Compound; Space group; Case; Functional; min. optical phonon freq. at Γ (imag. as negative) [cm^-1]
zirconium germanate; I-4m2; -; MACE-MPA-0+D3(BJ) (machine-learned potential); 137.0
La4Y2O9; R3; under biaxial strain of +1% in the (0001) plane, other dimensions fixed; MACE-MPA-0 (machine-learned potential); 71.29